First-principles data

## cubic La2SrO4 (Fd-3m), temperature: 900, bands: hse06, doping: 21
Boltzmann transport at a constant relaxation time (r²SCAN's bands fitted to HSE06's, with spin-orbit coupling) results
CRTA Seebeck coefficient α at a p-type doping level of 10²¹ cm⁻³ and 900 K: 293 μV K⁻¹
conductivity effective mass m*c at 900 K for a hole concentration of 10²¹ cm⁻³: 12.72 m₀
complexity factor Nv*K* for p-type doping of 10²¹ carriers/cm³ at 900 K: 0.4
p-type PF_max (900 K, τ = 10 fs): 19.0 μW/(cm K²)
(S²σ)_max for hole doping along the highest-PF axis (CRTA, τ = 10 fs, T = 900 K): 19.0 μW/(cm K²)
thermoelectric power factor (PF) anisotropy ratio, best/worst axis, with hole doping optimised for the best axis (T = 900 K): 1.0